compound	space group	functional	mixing enthalpy with respect to Cm Ge3Si5 and Cm Ge3Sn5 [meV per atom]
ordered Ge0.375Sn0.5Si0.125	Cm	PET-MAD-S 1.6 (machine-learned potential)	36.84